First-principles data

r²SCAN + Landauer transport gives Mn at the [11̄0]-tilt Σ3 (112) coherent twin boundary in body-centered cubic Mo (on Mo sites, solute coverage 8.22 atoms/nm²) (remark: this method missed its lab check on pure metals' clean boundaries; the solute changed the boundary's structure; the functionals differ widely on the added resistance; what a magnetic solute adds depends strongly on the functional; may not be converged) a ΔγGB (specific resistance change from the clean GB) of 0.288 fΩ m², a specific resistance of 0.948 fΩ m², a mean electron reflection probability of 53.2 % and a Landauer–Büttiker conductance per unit area of 0.5612 ×10¹⁵ S/m².
r²SCAN + Landauer transport gives Ti-decorated Σ5 (210)[001] symmetric tilt GB in face-centred cubic Cu (on Cu sites, solute coverage 3.5 atoms/nm²) (remark: this method missed its lab check on pure metals' clean boundaries; the solute changed the boundary's structure; may not be converged) a ΔγGB (specific resistance change from the clean GB) of 0.344 fΩ m², a specific resistance of 0.485 fΩ m², a mean electron reflection probability of 36.0 % and a Landauer–Büttiker conductance per unit area of 0.7412 ×10¹⁵ S/m².
PBEsol + Landauer transport predicts that the CsCl-type NiAl Σ5(210)[001] STGB decorated with F interstitials (5.45 solute atoms/nm²) (remark: the same calculation in r2SCAN missed its lab check on pure metals' clean boundaries; the solute changed the boundary's structure; may not be converged) has a ΔγGB (specific resistance change from the clean GB) of 0.895 fΩ m², a specific resistance of 1.68 fΩ m², a mean electron reflection probability of 63.1 % and a Landauer–Büttiker conductance per unit area of 0.3764 ×10¹⁵ S/m².
r²SCAN + Landauer transport predicts that Si at the (101̄1)[12̄10] symmetric tilt grain boundary in hcp Ru (on Ru sites, solute coverage 2.53 atoms/nm²) (remark: this method missed its lab check on pure metals' clean boundaries; may not be converged) has a ΔγGB (specific resistance change from the clean GB) of 0.254 fΩ m², a specific resistance of 0.538 fΩ m², a mean electron reflection probability of 46.6 % and a Landauer–Büttiker conductance per unit area of 0.8662 ×10¹⁵ S/m².
r²SCAN + Landauer transport gives Cu at the Σ5 (210)[001] symmetric tilt grain boundary in fcc Rh (substituting for Rh, 6.19 solute atoms per nm²) (remark: this method missed its lab check on pure metals' clean boundaries; may not be converged) a ΔγGB (specific resistance change from the clean GB) of 0.256 fΩ m², a specific resistance of 0.565 fΩ m², a mean electron reflection probability of 57.1 % and a Landauer–Büttiker conductance per unit area of 1.011 ×10¹⁵ S/m².
r²SCAN + Landauer transport predicts that Al occupying Ru sites at an asymmetric grain boundary in CsCl-type RuAl (Σ = 27, misorientation 35.4°, boundary planes (1 4̄ 1) and (1̄1 4̄ 5)) (minimum-energy configuration among those tested, 1.77 antisite atoms/nm²) (remark: this method missed its lab check on pure metals' clean boundaries; includes any change in the boundary's own structure) has a ΔγGB (specific resistance change from the clean GB) of -0.062 fΩ m².
LAK + Landauer transport gives Cl at the Σ11 (113) symmetric tilt boundary about [11̄0] in fcc Ir (on Ir sites, solute coverage 2.72 atoms/nm²) (remark: the same calculation in r2SCAN missed its lab check on pure metals' clean boundaries; may not be converged) a ΔγGB (specific resistance change from the clean GB) of 0.169 fΩ m², a specific resistance of 0.467 fΩ m², a mean electron reflection probability of 48.4 % and a Landauer–Büttiker conductance per unit area of 1.036 ×10¹⁵ S/m².
PBEsol + Landauer transport predicts that (110)-twinned MnP-type NiSi with Ni replaced by W at the twin boundary (1.47 solute atoms/nm²) (remark: the same calculation in r2SCAN missed its lab check on pure metals' clean boundaries; may not be converged) has a ΔγGB (specific resistance change from the clean GB) of 0.39 fΩ m², a specific resistance of 1.54 fΩ m², a mean electron reflection probability of 48.8 % and a Landauer–Büttiker conductance per unit area of 0.3161 ×10¹⁵ S/m².